Simulation summary

H1 I3 Rb4 [Cmmm, No. 65] was studied in MACE-MPA-0 (machine-learned potential), where its K_0 equals 11 GPa.
ordered Rb₂S₀.₅Se₀.₅ [P4/mmm, No. 123] was studied in r2SCAN+D4, where its E_form equals -1.24 eV atom⁻¹.